With Boltzmann equation in r²SCAN, we obtain for PdB5P7O26 (space group P2) (temperature: 300) an isotropic average of the lattice thermal conductivity tensor at room temperature (Boltzmann transport, r2SCAN meta-GGA) of 12.67 W/mK, a lattice thermal conductivity along the least conductive direction at room temperature (r2SCAN) of 5.39 W/mK, a lattice thermal conductivity anisotropy κ_max/κ_min at room temperature (r2SCAN) of 3.2, a mean relative phonon linewidth at room temperature (r2SCAN) of 0.9 % and a r2SCAN BTE coherent share of κ_lat at room temperature of 5.13 %.

Calculations on Hg2CdZnSeS3 (space group Pmm2) with r²SCAN+rVV10 yield an average volume per atom of 25 Å³/atom.